V_Ge near the interface of SiO2 on strain-relaxed Si0.25Ge0.75(001) (3.3 Å into the Si0.25Ge0.75 from interface 2, at a site bonded to 3 Ge + 1 Si) was studied in DFT-HSE06 (remark: one site in one model; a nearby site is lower; a lower state of another sort isn't counted; this method missed its lab check), where its transition level above valence band of amorphous SiO2 (-1/-2) equals 5.01 eV and its transition level below conduction band of amorphous SiO2 (-1/-2) equals 2.46 eV.
Within DFT-HSE06, interstitial O near the interface of amorphous La2O3 on amorphous SiO2 (3.2 Å into the amorphous La2O3 from interface 1, bonded to 4 La + 1 O at charge +2, bonded to 4 La at charge -2) (remark: one site in one model; a metastable level; includes a wider rearrangement of the stack; the defect moves or rebonds away from this site; not converged with the cell's size; its depth differs with its charge; this method missed its lab check) is found to have a transition level above valence band of amorphous SiO2 (-1/-2) of 3.02 eV and a transition level below conduction band of amorphous SiO2 (-1/-2) of 4.46 eV.